First-principles data

## gaseous [NiBr2]2
PBE0-D3(BJ) results
remark: a ground state's spin is unsure
shortest Ni–Br bond distance between the central atom and a ligand: 2.218 angstrom
longest nickel-bromine distance from centre to ligand: 2.380 angstrom
intrinsic atomic orbital charge on the central Ni: 1.05 e
QTAIM atomic charge q(Ni) at the central atom: 0.96 e
separation of the two central atoms: 3.194 angstrom